Computed values

wurtzite GaN (space group #186), tin on the gallium site neighboring lithium on the gallium site (SnGa–LiGa), charge 0, spin 1/2, about C1 symmetry, nucleus: Ga with 4 N at 1.94 to 1.95 Å, 3.51 Å from the atom with the most spin by r²SCAN on HSE06 geometries → C_Q(⁶⁹Ga) 1.20 MHz, Voronoi atomic spin population ρ -0.002 electrons